Simulation summary

Task: estimate the r2SCAN meta-GGA result for an In atom (bonded to 4 O and 1 H; to 5 O without the defect; 1.93 Å from the defect) at an O vacancy with one H 3.7 Å away (charge -1; as H on metal; the missing O was bonded to 2 In and 1 Ga; the metals nearest to the vacant site are In at 2.0 Å, In at 2.0 Å, In at 3.4 Å, In at 3.4 Å and In at 3.5 Å) in amorphous ternary oxide containing indium and gallium in a mole ratio of 3 to 1 (remark: such values missed their lab check, which had only other elements; a learned potential made the glass; metals trap two of the electrons, and in HSE06 such forms are almost never as stable as charge +1).
Answer: indium-115 quadrupolar coupling C_Q -110 MHz and η (EFG) 0.22